First-principles data

[HISS] Al on Ga's site with added H near the interface of amorphous SiO2 on β-Ga2O3(-201), site 2.5 Å deep in the β-Ga2O3 layer from interface 1 (remark: one site in one model; a metastable level in HSE06; involves a charge at which the stack's own anions bond to each other; its depth differs with its charge; the same calculation in HSE06 missed its lab check): (+3/+2) charge transition level above the VBM of β-Ga2O3 = 2.07 eV